Computed values

| Crystal | Symmetry | Functional | Remark | Result |
|---|---|---|---|---|
| Zr6C2O3N | C2/m | r2SCAN meta-GGA | - | bulk modulus 214 GPa |
| RaPdTeO6 | P312, No. 149 | r2SCAN meta-GGA | - | electron effective mass 2.00 electron masses |
| CsLiHfSe3 | Cmcm, No. 63 | r2SCAN+rVV10 | - | mean Bader charge (Cs) 0.80 e; mean Bader charge (Li) 0.86 e; mean Bader charge (Hf) 2.12 e; mean Bader charge (Se) -1.26 e |
| C8H8Br2 | P2_1/c, No. 14 | r2SCAN+rVV10 | - | shear modulus 6.9 GPa; Young's modulus 17.5 GPa; Poisson ratio 0.26; density 2.19 g/cm³; hydrostatic bulk modulus 12.2 GPa; universal anisotropy index 2.4 |
| Sr(H2PO4)2 | P1, No. 1 | r2SCAN+rVV10 | - | theoretical least direct gap 6.40 eV |
| Tl2CdVF6 | Fm-3m | r2SCAN+U | - | magnetisation 0.22 T |
| TiGeSe4 | Cmc2_1, No. 36 | r2SCAN+rVV10 | - | elastic constant (C44) 17.6 GPa; elastic constant (C55) 29.1 GPa; elastic constant (C66) 15.6 GPa |
| NaLaCdBr6 | P-31c, No. 163 | r2SCAN+rVV10 | - | electron effective mass 0.89 electron masses |
| AgTe2 | Pnnm, No. 58 | HSE06 hybrid DFT | - | theoretical band gap with spin-orbit coupling 0.00 eV |
| Ba6AsP2N | P2_1/c, No. 14 | r2SCAN+rVV10 | - | hole mass (along b) 0.87 m_e; hole mass (along a) 1.1 m_e; hole mass (normal to the ab plane) 12 m_e |
| C8H5BrCl3N3 | P2_1/m, No. 11 | r2SCAN+rVV10 | - | field gradient Vzz (Br) 78.4 ×10²¹ V/m²; field gradient's asymmetry (Br) 0.04; quadrupole coupling size (Br) 585 MHz; highest NQR line (Br) 293 MHz |
| Ba2HoReO6 | Fm-3m | r2SCAN meta-GGA | 4f levels left out | theoretical band gap with spin-orbit coupling 0.00 eV |